Simulation summary

tin interstitial in amorphous La2O3, q = 0, average of the lowest-energy sites of the cells / DFT (r2SCAN) (remark: this method missed its lab check; a learned potential made the glass) / nearest-neighbor distance of Sn 2.10 Å